First-principles data

| compound | space group | case | theory | remark | result |
|---|---|---|---|---|---|
| c-boron nitride | - | vacancy–hydrogen complex (V<sub>B</sub>–H<sub>i</sub>), charge -2, atom: B with 4 N at 1.48 to 1.61 Å, 2.5 Å from the defect | r2SCAN | - | QTAIM atomic charge of B in the ground state 2.20 e; B Bader charge variation ΔQ with respect to the perfect lattice 0.01 e |
| ruthenium metal | P6<sub>3</sub>/mmc | cleavage along a (0001) plane decorated with B interstitials, 3.95 B per nm² or 1 per 4 primitive cells of the plane, neutral cell, cut between atomic planes 2.13 Å apart, with B in the crystal before cleaving | r2SCAN | - | Bader charge on B -0.10 e; shortest boron-ruthenium distance 2.032 Å; expansion perpendicular to the sheet 0.16 Å |
| Ge | Fd-3m | B on Ge's site at the intrinsic stacking fault on (111), charge 0, with its carrier, as in a heavily doped crystal | r²SCAN (VASP) | - | QTAIM charge of B in the site adjacent to the fault plane -0.3 e; closest boron–germanium contact at the position nearest the plane of the fault 2.155 Å; off-site shift Δr(B) at the site closest to the fault 0.00 Å; net atomic charge of B from Bader analysis, far from the fault -0.3 e; smallest boron–germanium separation well away from the fault 2.149 Å; off-site shift Δr(B) at a site remote from the fault 0.00 Å |
| rhodium aluminide | Pm-3m | one B atom captured by the Rh monovacancy, B next to 8 Al and 6 Rh | r2SCAN | - | Bader charge on B -1.53 e; Bader atomic volume of boron 15.4 Å³ |
| bare AlN(10-10) | - | B atom (in BCl2; bonded to 2 Cl, and to N of the surface) of reacted BCl3 (split into BCl2 (on Al and N) and Cl (on Al)), coverage 1.08 per nm² | r²SCAN on r²SCAN+rVV10 geometries | other products may be lower | atoms-in-molecules (AIM) charge on B in the ground state 2.11 e |
| nickel monoaluminide | Pm-3m | one B atom captured by the Al monovacancy, B next to 8 Ni and 6 Al | r2SCAN | - | Bader charge on B -0.27 e; Bader atomic volume of boron 9.0 Å³ |
| aluminum | Fm-3m | boron interstitial (B<sub>i</sub>), 108-site supercell | r2SCAN | - | Bader charge on B -3.61 e; shortest boron-aluminum distance 2.12 Å; nearest-neighbour coordination of boron 6; trace of the relaxation volume tensor 11.0 Å³; isotropic part of the elastic dipole tensor 6.4 eV |
| AlOs | Pm-3m | migration of the boron interstitial, at the highest saddle for diffusion in three dimensions, B next to 4 Os and 1 Al | r2SCAN | - | Bader charge on B -0.35 e; Bader atomic volume of boron 7.8 Å³ |
| pristine NiSi(010) in the Pnma setting with b as the smallest lattice parameter | - | B atom (bonded to 4 H and B, and to 2 Ni of the surface) of intact adsorbed B2H6, coverage 0.89 per nm² | r²SCAN on r²SCAN+rVV10 geometries | the thin slab distorts; the surface is metastable, as it has a lower form; at best metastable, as a reacted form is lower; a bond of the surface opens | atoms-in-molecules (AIM) charge on B in the ground state 1.51 e; QTAIM charge of B in the presence of the core hole, including the hole's charge -0.26 e; ΔN<sub>Bader</sub> of the adsorbate (core-hole state minus ground state, overestimates charge transfer) 0.92 |
| SiC | F-43m | B on C's site at the extrinsic stacking fault on (111), charge -1 | r2SCAN | - | QTAIM charge of B in the site adjacent to the fault plane -2.93 e; nearest-neighbour distance of B at the site closest to the fault plane 1.908 Å; net atomic charge of B from Bader analysis, far from the fault -2.93 e; B nearest-neighbour distance far from the fault plane 1.907 Å |
| amorphous Al2O3 with 7.2 F per nm² | - | B atom (bonded to 3 Cl, and to O of the surface) of intact adsorbed BCl3, coverage 0.90 per nm² | r²SCAN on r²SCAN+rVV10 geometries | one small patch, and a learned potential made the glass; the surface is metastable, as it has a lower form; partly dissociated, with a bond stretched by over 18%; at best metastable, as a reacted form is lower; a bond of the surface opens | atoms-in-molecules (AIM) charge on B in the ground state 2.12 e; QTAIM charge of B in the presence of the core hole, including the hole's charge 1.03 e; ΔN<sub>Bader</sub> of the adsorbate (core-hole state minus ground state, overestimates charge transfer) 0.43 |
| titanium trialuminide | I4/mmm | migration of the boron interstitial, at the highest saddle for diffusion in three dimensions, B next to 5 Al and 1 Ti, host Al displaced off the lattice sites | r2SCAN | - | Bader charge on B -2.42 e; Bader atomic volume of boron 18.5 Å³ |
| substitutional boron on an tungsten site in a-W<sub>2</sub>N | - | mean over sites | r2SCAN | a learned potential made the glass | Bader charge of B -0.60 e; volume of the Bader basin of B 10.1 Å³; magnetic moment of B 0.0 Bohr magnetons; d<sub>NN</sub> of B 2.10 Å |
| Si(100)-(2×1):H,OH with one of each on every dimer and all OH along the same edge of the row | - | B atom (bonded to 3 H, and to O of the surface) of intact adsorbed BH3, coverage 0.85 per nm² | r²SCAN on r²SCAN+rVV10 geometries | - | atoms-in-molecules (AIM) charge on B in the ground state 1.88 e; QTAIM charge of B in the presence of the core hole, including the hole's charge 0.22 e; ΔN<sub>Bader</sub> of the adsorbate (core-hole state minus ground state, overestimates charge transfer) 0.37 |
| TiSi2 | Fddd | B migration by the interstitial mechanism, with a the shortest axis and c the longest, at the highest saddle for diffusion within the (001) plane, B next to 3 Si and 1 Ti, host Si displaced off the lattice sites | r2SCAN | - | Bader charge on B -1.47 e; Bader atomic volume of boron 12.5 Å³ |
| substitutional boron on an tungsten site in a-WN | - | mean over sites | r2SCAN | a learned potential made the glass | Bader charge of B 1.67 e; volume of the Bader basin of B 4.1 Å³; magnetic moment of B 0.0 Bohr magnetons; d<sub>NN</sub> of B 1.45 Å |
| wurtzite gallium(III) nitride | P6<sub>3</sub>mc | arsenic–boron complex (As<sub>N</sub>–B<sub>Ga</sub>), charge 0, atom: B with 3 N at 1.63 to 1.65 Å and 1 As at 2.02 Å, part of the defect | r2SCAN | - | QTAIM atomic charge of B in the ground state 1.86 e |
| tungsten disilicide | I4/mmm | migration of the boron interstitial, at the highest saddle for diffusion in three dimensions, B next to 2 Si and 2 W, host Si displaced off the lattice sites | r2SCAN | - | Bader charge on B -1.23 e; Bader atomic volume of boron 9.8 Å³ |
| amorphous InGaZnO<sub>4</sub> bearing 6.9 OH groups per square nanometer | - | B atom (bonded to 3 Cl, and to O of the surface) of intact adsorbed BCl3, coverage 0.86 per nm² | r²SCAN on r²SCAN+rVV10 geometries | one small patch, and a learned potential made the glass; the surface is metastable, as it has a lower form; a bond of the surface opens | atoms-in-molecules (AIM) charge on B in the ground state 2.13 e; QTAIM charge of B in the presence of the core hole, including the hole's charge 1.11 e; ΔN<sub>Bader</sub> of the adsorbate (core-hole state minus ground state, overestimates charge transfer) 0.50 |
| substitutional boron on an titanium site in a-Ti<sub>42</sub>C<sub>17</sub>N<sub>41</sub> | - | mean over sites | r2SCAN | a learned potential made the glass | Bader charge of B 2.21 e; volume of the Bader basin of B 2.0 Å³; magnetic moment of B 0.0 Bohr magnetons; d<sub>NN</sub> of B 1.44 Å |
| copper | Fm-3m | boron interstitial (B<sub>i</sub>), most stable site, B next to 6 Cu | r2SCAN | - | Bader charge on B -0.22 e; Bader atomic volume of boron 7.2 Å³ |
| bare monoclinic-phase HfO<sub>2</sub> (-111) substrate | - | B atom (in B2H6; bonded to 3 H, and to O of the surface) of reacted B2H6 (rearranged), coverage 0.76 per nm² | r²SCAN on r²SCAN+rVV10 geometries | other products may be lower | atoms-in-molecules (AIM) charge on B in the ground state 1.97 e; QTAIM charge of B in the presence of the core hole, including the hole's charge 0.69 e; ΔN<sub>Bader</sub> of the adsorbate (core-hole state minus ground state, overestimates charge transfer) 0.52 |
| titanium monocarbide | Fm-3m | boron interstitial (B<sub>i</sub>), most stable site, B next to 4 C and 4 Ti | r2SCAN | - | Bader charge on B 1.00 e; Bader atomic volume of boron 3.7 Å³ |
| cobalt | Fm-3m | boron interstitial (B<sub>i</sub>), ferromagnetic, most stable site, B next to 6 Co | RPBE | - | Bader charge on B -0.30 e; Bader atomic volume of boron 6.8 Å³; local magnetic moment on B 0.13 Bohr magnetons; Δμ<sub>tot</sub> relative to the defect-free crystal -2.6 Bohr magnetons |
| pristine Ir(111) | - | B atom (bonded to 3 Cl, and to Ir of the surface) of intact adsorbed BCl3, coverage 0.98 per nm² | r²SCAN on r²SCAN+rVV10 geometries | at best metastable, as a reacted form is lower | atoms-in-molecules (AIM) charge on B in the ground state 1.49 e; QTAIM charge of B in the presence of the core hole, including the hole's charge 0.28 e; ΔN<sub>Bader</sub> of the adsorbate (core-hole state minus ground state, overestimates charge transfer) 1.03 |
| zinc-blende GaAs | F-43m | B on Ga's site next to interstitial H, charge +1, atom: B with 4 As at 2.14 to 2.17 Å, part of the defect | r2SCAN | - | QTAIM atomic charge of B in the ground state 0.24 e |
| amorphous SiO<sub>2</sub> bearing 4.1 OH groups per square nanometer | - | B atom (in BCl2; bonded to 2 Cl, and to O of the surface) of the adsorbed product of the step O-H* + BCl3 → O-BCl2* + HCl, coverage 0.69 per nm² | r²SCAN on r²SCAN+rVV10 geometries | one small patch, and a learned potential made the glass; the surface is metastable, as it has a lower form; the product may have lower forms | atoms-in-molecules (AIM) charge on B in the ground state 2.18 e; QTAIM charge of B in the presence of the core hole, including the hole's charge 1.21 e; ΔN<sub>Bader</sub> of the adsorbate (core-hole state minus ground state, overestimates charge transfer) 0.46 |
| interstitial B in amorphous TiN | - | relaxed from the largest voids, mean over sites | r2SCAN | a learned potential made the glass | net atomic charge of B at its resting site from Bader analysis 1.20 e; atoms-in-molecules (AIM) volume of B at its stable site 5.7 Å³; atomic magnetic moment of B at a local energy minimum 0.0 Bohr magnetons; d<sub>NN</sub> of B at its relaxed site 1.48 Å |
| molybdenum | Im-3m | B–vacancy complex, B next to 13 Mo | r2SCAN | - | Bader charge on B -0.76 e; Bader atomic volume of boron 12.3 Å³ |